Calculated properties

tungsten trisulfide (WS3) [P4/ncc, #130], free-standing 2D crystal, layer count 3
functional: r2SCAN+D3(BJ)
calculated minimum vertical band gap: 1.196 eV

Al3 As4 B1 [P-43m, #215]
functional: HSE03
calculated bandgap energy: 1.07 eV

BaHCl [P4/nmm], (100) surface, 8.7 Å film
functional: PBEsol
slab thickness between the outermost nuclei: 6.548 Å
shortest interatomic distance d_min: 2.512 Å

zirconium dioxide (ZrO2) [P42/nmc, #137], (100) face, 5.4 Å thick
functional: HSE06@PBE
calculated minimum vertical band gap: 4.503 eV
lab value: ZrO2 (tetragonal, P42/nmc): smallest direct gap 5.87 eV (film, nanostructure, 5 nm layers in Al2O3 nanolaminate, Al2O3 absorption subtracted, optical transmission and reflection)

potassium hexachlorotungstate(IV) (K2WCl6) [Fm-3m, #225], cesium replacing potassium, sublattice concentration 1/8
functional: PBE
substitution energy: -0.23 eV

Al2 As3 Ga5 Sb4 [R3m, #160]
functional: PBE
length of lattice vector a: 4.268 Å
c-axis lattice parameter: 73.01 Å

SnGeSe2 [P21/m], sheet, 1 layer
functional: LDA
ionisation energy: 5.01 eV

ordered Mg0.5Zn0.5GeO3 [R3, #146], bismuth replacing zinc, sublattice concentration 1/4
functional: PBEsol
length of lattice vector a: 5.055 Å
c-axis lattice parameter: 14.08 Å
average distance from the impurity site to the 3 nearest atoms: 2.232 Å
relative change in volume per atom: 5.327 %

LaYSb2 [R-3m], (11-20) surface, 6.8 Å film
functional: PBEsol
remark: doubtful: it includes the strain energy of another functional's geometry
γ_surf: 1.20 J/m^2

Ru2 Si3 W1 Zr3(010) [Amm2, #38], 5.9 Å thick
functional: PBE
remark: doubtful: it includes the strain energy of another functional's geometry
γ_surf: 2.48 J/m^2

Ni5 Te8 [P-3m1, #164], iodine replacing tellurium (3-fold site), doped with 6.25% iodine
functional: PBE
length of lattice vector a: 7.852 Å
c-axis lattice parameter: 5.403 Å
average distance from the impurity site to the 3 nearest atoms: 2.713 Å
relative change in volume per atom: 1.319 %

Lu2Pd2In [P4/mbm], (100) surface, 11.4 Å film
functional: optB88-vdW
work function: 3.16 eV

GaAl4P5 [I-4m2]
functional: MACE-MPA-0 (machine-learned potential)
remark: without LO-TO splitting
highest Γ-point phonon frequency: 456 1/cm

defect chalcopyrite cadmium thioaluminate, neutral aluminum monovacancy (site 1 of 2), 35-atom host supercell
functional: PBEsol
total spin moment m_s of the cell: 0.999 μ_B
maximum local spin moment: 0.123 μ_B

Mo2 N4 Ti1 V1 [P-3m1, #164], oxygen replacing nitrogen (next to 3 Mo and 3 V), doped with 6.25% oxygen
functional: PBEsol
length of lattice vector a: 2.817 Å
c-axis lattice parameter: 10.96 Å
average distance from the impurity site to the 6 nearest atoms: 2.175 Å
relative change in volume per atom: 0.306 %

nickel diarsenide (NiAs2), (111) thin film, ca. 10 Å thick, outermost arsenic exchanged for bismuth
functional: PBE
average nearest-neighbor distance: 2.550 Å
thickness between the outermost atoms: 9.448 Å
distance from a substituted site to the nearest host atom in the film: 2.787 Å

Al4 Ga1 In1 N6 [Cm, #8]
functional: LAK
remark: doubtful: it includes the strain energy of another functional's geometry
ΔH_f: -1.17 eV atom⁻¹

C2 Hf1 Nb1 [R-3m, #166]
functional: MS2
mean density of states in a window of roughly ±0.4 eV centred on E_F: 0.297 states/eV per atom

ordered Sn0.125Ge0.25Si0.625 [Amm2, #38]
functional: PBEsol
average volume per atom: 22.3 Å³ per atom

phosphorus (P) [Cmce, #64], neutral phosphorus self-interstitial, 48-atom host supercell
functional: PBE+D3(BJ)
maximum host-atom displacement: 0.398 Å

C40 tantalum disilicide(0001), 8.8 Å thick
functional: r2SCAN
remark: doubtful: it includes the strain energy of another functional's geometry
γ_surf: 2.49 J/m^2

Ag1 Zn2(10-10) [P63/mmc, #194], 8.8 Å thick
functional: MACE-MPA-0 (machine-learned potential)
γ_surf: 0.73 J/m^2

ordered In0.5Ga0.25Al0.25Sb0.5As0.5 [Pmm2, #25]
functional: PBEsol
calculated bandgap energy: 0.00 eV

Fe1 Mo1 Si2, (001) thin film, ≈9-Å-thick layer with the outermost Mo substituted by Cr, indices in the ordered crystal's lattice basis
functional: PBEsol
average nearest-neighbor distance: 2.349 Å
thickness between the outermost atoms: 7.713 Å
distance from a substituted site to the nearest host atom in the film: 2.412 Å

NbReS4, sheet
functional: PBEsol
length of lattice vector a: 3.165 Å
cell parameter along the b axis: 5.486 Å
thickness between the outermost atoms: 3.190 Å

C3 Si2 W1 [P3m1, #156], arsenic replacing carbon (site 4 of 6), sublattice concentration 1/24
functional: PET-MAD-S 1.6 (machine-learned potential)
substitution energy: 2.90 eV

Bi3 Sb1 Te6 [P1, #1], arsenic replacing tellurium (site 1 of 6), sublattice concentration 1/18
functional: LDA
remark: doubtful: it includes the strain energy of another functional's geometry
substitution energy: 0.82 eV

ordered MoS0.5Se1.5 [P2/m, #10], free-standing 2D crystal, 1-layer
functional: HSE06@PBE
calculated bandgap energy: 2.01 eV

PtSeTe [P3m1]
functional: PBE
length of lattice vector a: 3.952 Å
c-axis lattice parameter: 5.242 Å
density ρ: 9.407 g/cm3
average nearest-neighbor distance: 2.628 Å
shortest interatomic distance d_min: 2.606 Å

Al3 Ba3 Ge2 Si1(10-10) [R32, #155], 6.6 Å thick
functional: PBEsol
remark: doubtful: it includes the strain energy of another functional's geometry
γ_surf: 0.89 J/m^2

ordered In0.5Ga0.5P0.5Sb0.5 [Cm, #8]
functional: PBEsol
average distance from Sb to its 4 nearest neighbors: 2.711 Å

lithium orthosilicate (Li4SiO4) [P-1, #2], neutral oxygen monovacancy (site 3 of 4), 54-atom cell, chemical potentials of the pure elements
functional: PBEsol
remark: doubtful: it includes the strain energy of another functional's geometry
defect formation energy: 6.15 eV